DFT results

r2SCAN predicts that tetragonal hafnium zirconium manganese antimonide (Hf2Zr8MnSb5) in I422, No. 97 has a density of 8.38 g cm⁻³, a ΔE vs. competing phases of 6 meV atom⁻¹, a cohesive energy of the solid of 5.32 eV atom⁻¹ and a DOS(EF) of 0.68 per eV per atom.
r2SCAN predicts that the (100) face of monoclinic barium tin sulfide (BaSnS2) in P21/c, No. 14 has a surface energy γ of 0.35 J m-2.
r2SCAN predicts that rhombohedral Bi (nonmagnetic calculation) has a formation energy from the elements of 0.00 eV atom⁻¹.
r²SCAN+U predicts that geikielite (MgTiO3) in R-3, No. 148 has a shear modulus G of 96 GPa and an elastic modulus (E) of 243 GPa.
HSE06 gives BaMnO4 in Pnma a formation energy from the elements of -1.77 eV atom⁻¹. Experimentally, it has a formation enthalpy of -282 kcal/mol.
G₀W₀@r²SCAN (with r²SCAN's spin-orbit coupling added) predicts that cubic silver gold telluride (Ag3AuTe2) in I4132, No. 214 has a smallest direct bandgap in single-shot GW (G₀W₀) with spin–orbit effects of 0.40 eV and a theoretical energy of the minimum direct gap above Eg in G₀W₀ with SO coupling of 0.03 eV.
r2SCAN gives tetragonal manganese tantalum oxide (MnTaO4) in I41md, No. 109 a formation energy from the elements of -2.67 eV atom⁻¹.
r2SCAN predicts that L21 PrAg2In (remark: 4f moments left out) has a net magnetization of 0.00 μB/atom.